| crystal | symmetry | system | functional | remark | total energy with respect to the ferromagnetically initialised solution [meV per Fe atom] |
|---|---|---|---|---|---|
| hexagonal iron monogermanide | No. 191 | spin-restricted | LDA | - | 196.9 |
| Fe₃GaB | No. 221 | AFM, alternating (111) planes | SCAN | doubtful: it includes the strain energy of another functional's geometry | -51.72 |
| Fe₃AsO₇ | No. 160 | spin-restricted | rSCAN | doubtful: it includes the strain energy of another functional's geometry | 1622 |
| ZrFe6Ge6 | P6/mmm | no spin | LDA | doubtful: it includes the strain energy of another functional's geometry | 34.77 |
| ScBiFe2O6 | R3 | no spin | PBEsol | doubtful: it includes the strain energy of another functional's geometry | 62.15 |
| BaRbFe4As4 | Cmmm | no spin | LDA | doubtful: it includes the strain energy of another functional's geometry | -8.55 |
| Na4FeO3 | Cc | no spin | PBEsol | - | 1557 |
| Na₂FeCdAs₂ | No. 115 | spin-restricted | PBE | doubtful: it includes the strain energy of another functional's geometry | 843.5 |
| HfFe₂ | No. 227 | spin-restricted | r2SCAN | doubtful: it includes the strain energy of another functional's geometry | 556.1 |
| calcite-type iron(II) carbonate | - | AFM, alternating (0001) planes | rVV10 | doubtful: it includes the strain energy of another functional's geometry | 10.65 |
| FePO4 | Cmcm | spins alternating (001) planes | rSCAN | doubtful: it includes the strain energy of another functional's geometry | -39.26 |
| BaPbFeBiO₆ | No. 216 | AFM, alternating (001) planes | LDA | doubtful: it includes the strain energy of another functional's geometry | -32.62 |
| FePd₂Pt | No. 69 | spin-restricted | BLYP | doubtful: it includes the strain energy of another functional's geometry | 1328 |
| Fe₃AlH | No. 221 | AFM, alternating (111) planes | PW91 | doubtful: it includes the strain energy of another functional's geometry | 115.9 |
| C2/c clinoferrosilite (iron(II) metasilicate) | - | AFM, alternating (001) planes | LDA+U | doubtful: it includes the strain energy of another functional's geometry | 36.80 |
| SrFe₂P₄O₁₄ | No. 2 | spin-restricted | LDA+U | doubtful: it includes the strain energy of another functional's geometry | 2278 |